Calculations on a solid solution of silver in nickel at a temperature of 800 K with r2SCAN yield a free energy change per solute atom on segregation from the bulk to grain boundaries of -0.606 eV, a strongest segregation energy of -0.917 eV and a ΔV per solute atom of 6.73 Å3.